Calculated properties

formula; space group; system; measured; functional; remark; result
AlBN2; P-4m2; -; -; DFT-PBE; doubtful; orientationally averaged effective hole mass (harmonic average) 0.714 m₀
Cs2NaYBr6; Fm-3m; constrained to the Cs2NaYCl6 lattice; -; DFT (r2SCAN); doubtful; orientationally averaged effective hole mass (harmonic average) 1.093 m₀
cubic Li2S; -; -1.2% (111) biaxial strain; -; GLLB-SC; -; orientationally averaged effective hole mass (harmonic average) 0.829 m₀
Mg3ZnSe4; Cm; -; -; PBE+D3; -; "orientationally averaged effective hole mass (harmonic average) 0.459 m₀; enthalpy of mixing ΔH_mix from the P63mc end members ZnSe and MgSe 7.649 meV per atom"
GaAl2BN4; I-42m; -; -; DFT-PBE; -; orientationally averaged effective hole mass (harmonic average) 0.609 m₀
ZnSiN2; R3m; -; -; vdW-DF; -; "orientationally averaged effective hole mass (harmonic average) 0.573 m₀; VRH shear modulus G 85.76 GPa; VRH-averaged elastic modulus E 216.5 GPa; C11 294.8 GPa; C12 99.73 GPa"
CuCl; F-43m; constrained to the CuBr lattice; unstrained CuCl (F-43m): hole mass 2 m_e; GFN1-xTB (tight binding); doubtful; orientationally averaged effective hole mass (harmonic average) 3.936 m₀
w-BN; -; -1.6% (11-20) biaxial strain; "unstrained BN (cubic, F-43m): shear modulus 409 GPa (isotropic average); unstrained BN (hexagonal, P63/mmc): Young's modulus 84 GPa (ceramic)"; DFT-PBEsol; -; "orientationally averaged effective hole mass (harmonic average) 0.693 m₀; VRH shear modulus G 407.1 GPa; VRH-averaged elastic modulus E 927.0 GPa; E_strained − E_unstrained 10.16 meV per atom; mean in-plane stress (negative in compression) -17.57 GPa"